DFT results

1. Se2TaZr (P6_3/mmc): DFT-HSE06 lowest optical phonon at the zone centre (negative if imaginary) 11.53 cm⁻¹
2. AgNiSc2 (P4/mmm): SevenNet-0 (machine-learned potential) lowest optical phonon at the zone centre (negative if imaginary) 85.09 cm⁻¹